DFT results

isolated neutral Al–I atom pair, head-on impact, CM-frame energies, lowest electronic state obtained | scalar-relativistic ωB97M-V (remark: not checked against measurements) | classical turning point at 1000 eV: 0.549 angstrom | classical turning point at 3000 eV: 0.3683 angstrom
isolated neutral Cl–Co atom pair, head-on impact, CM-frame energies, lowest electronic state obtained | scalar-relativistic r²SCAN (remark: not checked against measurements; r2SCAN's free Co atom has a configuration that isn't the lowest in CCSD(T)) | classical turning point at 1 eV: 1.538 angstrom | classical turning point at 3 eV: 1.476 angstrom | classical turning point at 10 eV: 1.333 angstrom | classical turning point at 30 eV: 1.134 angstrom | classical turning point at 100 eV: 0.884 angstrom
isolated neutral Na–Tc atom pair, head-on impact, CM-frame energies, lowest electronic state obtained | scalar-relativistic LDA (remark: not checked against measurements) | classical turning point at 1000 eV: 0.4897 angstrom | classical turning point at 3000 eV: 0.3215 angstrom
isolated neutral V–Ba atom pair, head-on impact, CM-frame energies, lowest electronic state obtained | scalar-relativistic LDA (remark: not checked against measurements) | classical turning point at 1000 eV: 0.613 angstrom | classical turning point at 3000 eV: 0.4371 angstrom
isolated neutral O–Cr atom pair, head-on impact, CM-frame energies, lowest electronic state obtained | scalar-relativistic ωB97M-V (remark: not checked against measurements) | classical turning point at 1 eV: 1.235 angstrom | classical turning point at 3 eV: 1.188 angstrom | classical turning point at 10 eV: 1.083 angstrom | classical turning point at 30 eV: 0.925 angstrom | classical turning point at 100 eV: 0.724 angstrom | classical turning point at 300 eV: 0.553 angstrom
isolated neutral Br–Pt atom pair, head-on impact, CM-frame energies, lowest electronic state obtained | scalar-relativistic PBE0 (remark: not checked against measurements) | classical turning point at 300 eV: 0.935 angstrom | classical turning point at 1000 eV: 0.693 angstrom | classical turning point at 3000 eV: 0.510 angstrom
isolated neutral K–V atom pair, head-on impact, CM-frame energies, lowest electronic state obtained | scalar-relativistic MP2 (remark: not checked against measurements; less sure, as one determinant describes the pair poorly) | classical turning point at 1 eV: 2.200 angstrom | classical turning point at 3 eV: 1.868 angstrom
isolated neutral Mg–Se atom pair, head-on impact, CM-frame energies, lowest electronic state obtained | scalar-relativistic LDA (remark: not checked against measurements) | classical turning point at 1000 eV: 0.4665 angstrom | classical turning point at 3000 eV: 0.3083 angstrom
isolated neutral H–Au atom pair, head-on impact, CM-frame energies, lowest electronic state obtained | scalar-relativistic PBE0 (remark: not checked against measurements) | classical turning point at 1 eV: 1.100 angstrom | classical turning point at 3 eV: 1.039 angstrom | classical turning point at 10 eV: 0.910 angstrom | classical turning point at 30 eV: 0.744 angstrom | classical turning point at 100 eV: 0.545 angstrom | classical turning point at 300 eV: 0.3764 angstrom
Cu + Cu system (two neutral atoms in free space), head-on impact, CM-frame energies, lowest electronic state obtained | scalar-relativistic r²SCAN (remark: not checked against measurements) | classical turning point at 1 eV: 1.659 angstrom | classical turning point at 3 eV: 1.574 angstrom | classical turning point at 10 eV: 1.411 angstrom | classical turning point at 30 eV: 1.212 angstrom | classical turning point at 100 eV: 0.973 angstrom | classical turning point at 300 eV: 0.759 angstrom
isolated neutral P–Kr atom pair, head-on impact, CM-frame energies, lowest electronic state obtained | scalar-relativistic r²SCAN (remark: not checked against measurements) | classical turning point at 1000 eV: 0.517 angstrom | classical turning point at 3000 eV: 0.3394 angstrom
isolated neutral H–Kr atom pair, head-on impact, CM-frame energies, lowest electronic state obtained | scalar-relativistic CCSD(T) (remark: not checked against measurements) | classical turning point at 1 eV: 1.759 angstrom | classical turning point at 3 eV: 1.369 angstrom | classical turning point at 10 eV: 0.987 angstrom | classical turning point at 30 eV: 0.734 angstrom | classical turning point at 100 eV: 0.4926 angstrom | classical turning point at 300 eV: 0.3063 angstrom
isolated neutral H–Ga atom pair, head-on impact, CM-frame energies, lowest electronic state obtained | scalar-relativistic MP2 (remark: not checked against measurements) | classical turning point at 1 eV: 1.093 angstrom | classical turning point at 3 eV: 1.015 angstrom | classical turning point at 10 eV: 0.856 angstrom | classical turning point at 30 eV: 0.656 angstrom | classical turning point at 100 eV: 0.4356 angstrom | classical turning point at 300 eV: 0.2862 angstrom
an isolated pair of neutral Rb and Lu atoms, lowest electronic state found, head-on collision, by centre-of-mass energy | scalar-relativistic r²SCAN (remark: not checked against measurements) | classical turning point at 1000 eV: 0.683 angstrom | classical turning point at 3000 eV: 0.505 angstrom
isolated neutral Nb–Lu atom pair, head-on impact, CM-frame energies, lowest electronic state obtained | scalar-relativistic ωB97M-V (remark: not checked against measurements) | classical turning point at 1 eV: 1.921 angstrom | classical turning point at 3 eV: 1.808 angstrom | classical turning point at 10 eV: 1.619 angstrom | classical turning point at 30 eV: 1.412 angstrom | classical turning point at 100 eV: 1.156 angstrom | classical turning point at 300 eV: 0.930 angstrom
isolated neutral Fe–Cd atom pair, head-on impact, CM-frame energies, lowest electronic state obtained | scalar-relativistic MP2 (remark: not checked against measurements; less sure, as one determinant describes the pair poorly) | classical turning point at 30 eV: 1.368 angstrom
isolated neutral Si–Nb atom pair, head-on impact, CM-frame energies, lowest electronic state obtained | scalar-relativistic MP2 (remark: not checked against measurements) | classical turning point at 1000 eV: 0.518 angstrom | classical turning point at 3000 eV: 0.3458 angstrom
isolated neutral Cl–Ni atom pair, head-on impact, CM-frame energies, lowest electronic state obtained | scalar-relativistic MP2 (remark: not checked against measurements) | classical turning point at 1000 eV: 0.4842 angstrom | classical turning point at 3000 eV: 0.3245 angstrom
an isolated pair of neutral S and Rh atoms, lowest electronic state found, head-on collision, by centre-of-mass energy | scalar-relativistic MP2 (remark: not checked against measurements) | classical turning point at 1000 eV: 0.547 angstrom | classical turning point at 3000 eV: 0.3748 angstrom
an isolated pair of neutral C and Tc atoms, lowest electronic state found, head-on collision, by centre-of-mass energy | scalar-relativistic LDA (remark: not checked against measurements) | classical turning point at 1 eV: 1.212 angstrom | classical turning point at 3 eV: 1.182 angstrom | classical turning point at 10 eV: 1.104 angstrom | classical turning point at 30 eV: 0.979 angstrom | classical turning point at 100 eV: 0.795 angstrom | classical turning point at 300 eV: 0.602 angstrom
isolated neutral As–Zr atom pair, head-on impact, CM-frame energies, lowest electronic state obtained | scalar-relativistic PBE0 (remark: not checked against measurements) | classical turning point at 1000 eV: 0.618 angstrom | classical turning point at 3000 eV: 0.4397 angstrom
isolated neutral Ar–Br atom pair, head-on impact, CM-frame energies, lowest electronic state obtained | scalar-relativistic CCSD(T) (remark: not checked against measurements) | classical turning point at 1 eV: 2.348 angstrom | classical turning point at 3 eV: 2.048 angstrom | classical turning point at 10 eV: 1.698 angstrom | classical turning point at 30 eV: 1.364 angstrom | classical turning point at 100 eV: 1.056 angstrom | classical turning point at 300 eV: 0.780 angstrom
an isolated pair of neutral Ti and W atoms, lowest electronic state found, head-on collision, by centre-of-mass energy | scalar-relativistic LDA (remark: not checked against measurements) | classical turning point at 300 eV: 0.833 angstrom | classical turning point at 1000 eV: 0.620 angstrom | classical turning point at 3000 eV: 0.4444 angstrom
isolated neutral V–Cr atom pair, head-on impact, CM-frame energies, lowest electronic state obtained | scalar-relativistic r²SCAN (remark: not checked against measurements; r2SCAN's free V atom has a configuration that isn't the lowest in CCSD(T)) | classical turning point at 1 eV: 1.438 angstrom | classical turning point at 3 eV: 1.352 angstrom | classical turning point at 10 eV: 1.229 angstrom | classical turning point at 30 eV: 1.076 angstrom | classical turning point at 100 eV: 0.872 angstrom
an isolated pair of neutral B and Ti atoms, lowest electronic state found, head-on collision, by centre-of-mass energy | scalar-relativistic MP2 (remark: not checked against measurements) | classical turning point at 1 eV: 1.383 angstrom | classical turning point at 3 eV: 1.268 angstrom | classical turning point at 10 eV: 1.102 angstrom | classical turning point at 100 eV: 0.699 angstrom | classical turning point at 300 eV: 0.4956 angstrom | classical turning point at 1000 eV: 0.3065 angstrom
isolated neutral S–Kr atom pair, head-on impact, CM-frame energies, lowest electronic state obtained | scalar-relativistic r²SCAN (remark: not checked against measurements) | classical turning point at 1000 eV: 0.524 angstrom | classical turning point at 3000 eV: 0.347 angstrom
an isolated pair of neutral Zr and Ta atoms, lowest electronic state found, head-on collision, by centre-of-mass energy | scalar-relativistic MP2 (remark: not checked against measurements; lacks spin-orbit coupling, which matters here) | classical turning point at 100 eV: 1.153 angstrom
isolated neutral N–Ta atom pair, head-on impact, CM-frame energies, lowest electronic state obtained | scalar-relativistic LDA (remark: not checked against measurements; lacks spin-orbit coupling, which matters here) | classical turning point at 1 eV: 1.270 angstrom | classical turning point at 3 eV: 1.242 angstrom | classical turning point at 10 eV: 1.165 angstrom | classical turning point at 30 eV: 1.035 angstrom | classical turning point at 100 eV: 0.844 angstrom
isolated neutral Be–Sc atom pair, head-on impact, CM-frame energies, lowest electronic state obtained | scalar-relativistic MP2 (remark: not checked against measurements) | classical turning point at 30 eV: 0.950 angstrom | classical turning point at 100 eV: 0.692 angstrom | classical turning point at 300 eV: 0.460 angstrom | classical turning point at 1000 eV: 0.2815 angstrom | classical turning point at 3000 eV: 0.1595 angstrom
an isolated pair of neutral Cl and Pt atoms, lowest electronic state found, head-on collision, by centre-of-mass energy | scalar-relativistic MP2 (remark: not checked against measurements; lacks spin-orbit coupling, which matters here) | classical turning point at 1 eV: 1.667 angstrom | classical turning point at 3 eV: 1.608 angstrom | classical turning point at 10 eV: 1.476 angstrom | classical turning point at 30 eV: 1.295 angstrom | classical turning point at 100 eV: 1.056 angstrom
an isolated pair of neutral Au and Tl atoms, lowest electronic state found, head-on collision, by centre-of-mass energy | scalar-relativistic CCSD(T) (remark: not checked against measurements) | classical turning point at 300 eV: 1.062 angstrom
isolated neutral C–Bi atom pair, head-on impact, CM-frame energies, lowest electronic state obtained | scalar-relativistic Hartree-Fock (remark: not checked against measurements) | classical turning point at 300 eV: 0.687 angstrom | classical turning point at 1000 eV: 0.4695 angstrom | classical turning point at 3000 eV: 0.3097 angstrom